DFT results

According to DFT-r2SCAN, Ni substituting for Ag in AgTaCl6 (R-3) (1 in 4) has a ΔE_sub of 0.4 eV.